First-principles data

## BaMg6Sn4 (P-6m2)
r²SCAN results
distance between the nearest magnesium and tin atoms: 2.91 Å
distance between the nearest barium and tin atoms: 3.65 Å